Simulation summary

Calculations on an O atom (bonded to 2 In and 1 Zn; 3.18 Å from the defect) at interstitial H (charge -1; as a hydroxyl; nearest metals Zn at 2.4 Å, Ga at 2.7 Å, In at 2.8 Å, In at 2.9 Å and Zn at 3.3 Å) in a-InGaZnO4 with LAK on r2SCAN geometries (remark: such values missed their lab check; a learned potential made the glass; metals trap two of the electrons, and in HSE06 such forms are almost never as stable as charge +1; includes a lasting rearrangement of the glass) yield a quadrupole coupling C_Q of ¹⁷O of 4.31 MHz.